Computed values

compound, space group, case, method, result
Nb1 P3 Ta1 W1, P3m1, "neutral phosphorus antisite on the tungsten site, 24-atom cell", PBE, electronic density of states near the Fermi level (within about 0.4 eV) 0.320 states/eV per atom
Ge3 Si2 Sn1, P3m1, "neutral tin monovacancy, 24-atom cell", r²SCAN, electronic density of states near the Fermi level (within about 0.4 eV) 0.236 states/eV per atom
Ni2Si, P-62m, -, LDA, electronic density of states near the Fermi level (within about 0.4 eV) 0.444 states/eV per atom
C4 Ti2 V1 Zr1, Pmmm, "manganese at the vanadium position, 1 in 4", revTPSS, electronic density of states near the Fermi level (within about 0.4 eV) 0.292 states/eV per atom; spin polarization around the Fermi energy -3.65 %; total spin moment ms of the cell 2.366 μ_B; largest local magnetic moment (spin contribution) 2.444 μ_B